Computed values

α-AlF3 (11-20) surface, top Al atom (originally bonded to 5 F) carrying 2 C2H5 (the surface has 2 F fewer), 1.39 nm^2 surface supercell / r2SCAN+rVV10 (remark: a state may be metastable) / QTAIM charge of the Al atom: 2.46 e / Q_Bader(ligands, total): -1.46 e / Δz(Al), outward positive: 0.62 Å / shortest bond length between the Al atom and the surface: 1.82 Å / remaining surface coordination of the Al atom, ligands excluded: 2